amorphous Ga-Zn oxide (Ga:Zn = 1:2), Zn atom (bonded to 5 O; 3.92 Å from the defect) at an O vacancy holding one H (charge +1; as H on metal; the missing O was bonded to 1 Ga and 2 Zn; nearest metals Ga at 1.7 Å, Zn at 2.0 Å, Zn at 2.1 Å, Ga at 3.0 Å and Zn at 3.4 Å) | r2SCAN meta-GGA (remark: such values missed their lab check; a learned potential made the glass) | ⁶⁷Zn quadrupole coupling constant (C_Q): 26.1 MHz | electric-field-gradient (EFG) asymmetry η: 0.84
amorphous indium gallium zinc oxide with an atomic ratio of In:Ga:Zn = 2:1:3, Zn atom (bonded to 4 O; 2.24 Å from the defect) at an O vacancy (charge +2; the missing O was bonded to 1 Ga and 3 Zn; nearest metals Zn at 2.2 Å, Ga at 2.2 Å, Zn at 2.2 Å, Zn at 2.6 Å and Ga at 3.2 Å) | r2SCAN meta-GGA (remark: such values missed their lab check; a learned potential made the glass; includes a lasting rearrangement of the glass) | ⁶⁷Zn quadrupole coupling constant (C_Q): 47.8 MHz | electric-field-gradient (EFG) asymmetry η: 0.31